*SiCl2F → *SiClF + *Cl on TaSi2(10-12) (Si-terminated)
functional: RPBE//rev-vdW-DF2
remark: not checked against measurements
reaction energy (each species adsorbed separately): -0.09 eV

amorphous organosilica (SiCOH) with a quarter of its siloxane linkages replaced by Si-CH2-Si (represented by Si32C16O48H32), one Cl2 molecule, at rest in the lowest-energy site of one cell, centered 3.25 Å from the nearest atom of the pristine glass, shortest contact Cl–O 2.90 Å
functional: r²SCAN+rVV10
remark: the glass is a bond-switching model; for the intact gas, which may also react with the glass
harmonic wavenumber of the guest with the glass held still (highest mode): 520 cm-1
harmonic wavenumber of the guest with the glass held still (2nd highest mode): 90 cm-1
harmonic wavenumber of the guest with the glass held still (3rd highest mode): 90 cm-1
harmonic wavenumber of the guest with the glass held still (4th highest mode): 50 cm-1
harmonic wavenumber of the guest with the glass held still (5th highest mode): 40 cm-1
harmonic wavenumber of the guest with the glass held still (6th highest mode): 30 cm-1